Crystal & Space group & Case & Functional & on-site spring constant k_min of bromine in the most compliant direction [eV/Å²] & on-site force constant of Br along the intermediate principal axis [eV/Å²] & on-site spring constant k_max of bromine in the direction of greatest stiffness [eV/Å²] \\
\hline
wurtzite ZnO & P63mc & Br on O's site, charge +1 & DFT-HSE06 & 8.0 & 8.3 & 8.3 \\